Calculations on HCOOH* dissociation to CHOH* + O* at the (321) surface of molybdenum with harmonic transition-state theory on optB88-vdW//rev-vdW-DF2 (remark: the same calculation in rev-vdW-DF2 missed its lab check on barriers) yield a log10 of the forward rate constant in s⁻¹ (200 °C) of 8.9, a log10 of the forward rate constant in s⁻¹ (300 °C) of 9.6, a log10 of the forward rate constant in s⁻¹ (400 °C) of 10.0, a log10 of the backward rate constant in s⁻¹ (300 °C, per site at unit coverages) of -0.3 and a log10 of the reaction probability per collision from the gas (300 °C) of 0.0.